| crystal | space group | system | functional | remark | result |
|---|---|---|---|---|---|
| Na2HgO2 | No. 139 | (100) face, 3.5 Å film | HSE06@PBE | - | computed E_gap 3.18 eV |
| HgZnS2 | No. 156 | point defect Al_Hg (site 2 of 3), 1 in 9 | DFT (LDA) | doubtful: it includes the strain energy of another functional's geometry | ΔE_sub -1.21 eV |
| SnSb2Te4 | No. 166 | two-dimensional crystal, 2 layers | optB88-vdW | - | cleavage energy E_cl 0.38 J m⁻² |
| ZrTiH2 | Pmmm | Mn substituting for Ti, 1 in 8 | DFT-r2SCAN | - | ΔE_sub 0.65 eV |
| KRbAu2 | Fm-3m | (110) surface, 8.7 Å film | DFT-PBE | - | ionisation energy 3.61 eV |
| lanthanum yttrium oxide (LaYO3) | No. 155 | (10-10) face, 5.2 Å film | DFT-PBEsol | - | computed E_gap 2.32 eV |
| silver (Ag) | No. 139 | - | revPBE | - | electronic density of states near the Fermi level (within about 0.4 eV) 0.268 states/eV per atom |
| Ta2NbC3 | No. 139 | (001) face, 13.3 Å film | DFT-PBEsol | - | γ_surf 1.65 J m⁻² |
| Fe2SnSi | P-6m2 | - | DFT (LDA) | - | electronic density of states near the Fermi level (within about 0.4 eV) 0.944 states/eV per atom; DOS spin polarization near E_F -52.96 %; largest single-site spin moment (m_max) 1.270 Bohr magnetons |
| CdZn2S2Se | No. 156 | (11-20) face, 7.9 Å film | vdW-DF | - | CBM depth below vacuum 3.85 eV |
| CoNi3Si2 | No. 11 | - | MACE-MPA-0 (machine-learned potential) | - | mean atomic volume 10.8 A^3/atom |
| Ga2TeSe | No. 186 | two-dimensional crystal, 3 layers | DFT (LDA) | doubtful | CBM depth below vacuum 5.13 eV |
| ScInO3 | No. 155 | - | MACE-MPA-0 (machine-learned potential) | - | mean atomic volume 12.6 A^3/atom |
| tungsten sulfoselenide (WSeS) | - | two-dimensional crystal | DFT-PBEsol | doubtful | CBM depth below vacuum 3.71 eV |
| TiCoSi | P31m | neutral Co vacancy, 27-atom cell, from the pure elements | DFT-r2SCAN | - | energy of formation 2.37 eV |
| CrW3C2N2 | No. 42 | point defect Cr_W[0] (next to 4 C and 2 N), under -2.4% of biaxial strain in the (001) plane (on the ordered crystal's own axes), 24-atom cell | DFT-PBEsol | - | electronic density of states near the Fermi level (within about 0.4 eV) 0.374 states/eV per atom |